Simulation summary

| Compound | Symmetry | System | Method | Result |
|---|---|---|---|---|
| Zr4ZnO2 | P21/m | neutral Zr vacancy (16-fold site), 28-atom cell | r²SCAN | maximum host-atom displacement 0.406 Å |
| triclinic Bi3Ge2O10Sb | P1 | - | MACE-MPA-0+D3(BJ) (machine-learned potential) | heat of formation -1.67 eV/atom |
| tetragonal ordered Hf0.75Zr0.25WAg | I4mm | - | GGA-PBEsol | heat of formation -0.05 eV/atom |
| tetragonal PbTiO3 | P4mm | V substituting for Ti, 12.5% V | r²SCAN | calculated maximum bandgap in the neighbourhood of the Fermi energy 1.239 eV; calculated gap between the highest occupied and lowest unoccupied levels 1.239 eV |